DFT results

Ga2AlPAs2 (P3m1) (-0.75% biaxial strain in the (11-20) plane) was studied in GGA-PBEsol (remark: doubtful), where its mean electron effective mass equals 0.07 m_e. Within GGA-PBE, WZrO5 (I4mm) is found to have a mean electron effective mass of 0.43 m_e. Pb2OF2 (Cmmm) was studied in GGA-PBE, where its mean electron effective mass equals 0.20 m_e. Within r2SCAN meta-GGA, Cu2Se (Pn-3m) is found to have a mean electron effective mass of 0.35 m_e. Within GGA-PBEsol, KScSn2O6 (P4/mmm) is found to have a mean electron effective mass of 0.24 m_e. CdCl2 (R-3m) (+2% biaxial strain in the (0001) plane) was studied in PBE+D3, where its mean electron effective mass equals 0.38 m_e. YInGa2O6 (P-3m1) was studied in SCAN, where its mean electron effective mass equals 0.31 m_e. SnSr3I8 (P3m1) was studied in r2SCAN meta-GGA, where its mean electron effective mass equals 0.45 m_e. Within r2SCAN meta-GGA, a nanosheet of ordered Ga2Se1.5Te1.5 (cell parameters taken from Sb4Se3Te3) (remark: doubtful: a control may not isolate what it is meant to, or may not be quite as described) is found to have a mean electron effective mass of 0.19 m_e. MoSSe (P-6m2) ([11-20]–[1-100] shear strain: +2.25%) was studied in PBE+rVV10L, where its mean electron effective mass equals 0.63 m_e. Within r2SCAN meta-GGA, CuH2N (I-4) (at a pressure of 2 GPa) is found to have a mean electron effective mass of 1.49 m_e. ordered GaP0.2As0.8 (R3m) (+1% biaxial strain parallel to (0001)) was studied in DFT-LDA, where its mean electron effective mass equals 0.03 m_e. Within GGA-PBEsol, ordered Hg0.25Zn0.75Se0.5Te0.5 (Pmm2) (remark: doubtful: the gap is so narrow that the bands may be inverted) is found to have a mean electron effective mass of 0.04 m_e. otavite (CdCO3) (+0.75% biaxial strain parallel to (10-10)) was studied in GGA-PBEsol, where its mean electron effective mass equals 0.58 m_e. Within rSCAN, GaPO4 (Pnma) (cell parameters taken from InPO4) is found to have a mean electron effective mass of 0.41 m_e. ordered PbS0.25Se0.5Te0.25 (Pm) was studied in rev-vdW-DF2, where its mean electron effective mass equals 0.37 m_e.